{"compound": "PdPt9Al2", "space_group": "P4/mmm, tetragonal", "method": "r2SCAN", "calculated VBM–CBM gap [eV]": 0.00}